1. spinel Co2TiO4 (Fd-3m): r²SCAN+U+rVV10 density 5.10 g/cm3, formation energy with respect to competing phases 32 meV atom⁻¹ [measured: density 5.1 g/cm³ (cubic, 298 K)]
2. Ca<sub>2</sub>GaIr<sub>3</sub> (No. 194): r2SCAN meta-GGA volume 17.8 Å³ per atom
3. B1 lead sulphide: r²SCAN with spin-orbit coupling spin splitting at the top of the valence band with the r2SCAN meta-GGA 0.000 meV, r2SCAN Rashba coefficient α<sub>R</sub> at the valence band maximum 0.00 eV Å, CBM spin splitting (r2SCAN) 0.000 meV, Rashba parameter at the conduction band minimum (r2SCAN) 0.00 eV Å, valley splitting at the valence band maximum (r2SCAN) 0.000 meV
4. CuNiSi (No. 194): r2SCAN meta-GGA shear modulus G 56.4 GPa, elastic modulus 154 GPa
5. AlMgN<sub>2</sub>Na (No. 10): r²SCANh calculated energy band gap 3.31 eV
6. BiCl<sub>12</sub>Cs<sub>4</sub>Sb (No. 123): r²SCAN+rVV10 net spin moment 0.00 μB/atom
7. LiCrTcO4 (Cmc21): r²SCAN+U largest atom-resolved magnetic moment 2.48 μ_B, magnetization 0.50 T, energy change from FM to the most stable non-FM ordering -115.5 meV per magnetic atom
8. Cd<sub>3</sub>Te<sub>4</sub>Tl<sub>2</sub> (No. 72): DFT (PBE) volume 36.3 Å³ per atom
9. Cl<sub>3</sub>MgSeTi (No. 164): r²SCAN+U+rVV10 volume 22.5 Å³ per atom
10. Br<sub>6</sub>CrFe<sub>2</sub> (No. 14): r²SCAN+U+rVV10 volume 25.6 Å³ per atom
11. CrN<sub>2</sub>Ta (No. 194): r2SCAN meta-GGA volume 9.8 Å³ per atom
12. Th2CS2 (P-3m1): HSE06 hybrid DFT calculated energy band gap 1.27 eV